Simulation summary

Fe3Co2Ni (P-3m1), (11-20) surface, 8.0 Å film / DFT-PBEsol / workfunction 4.59 eV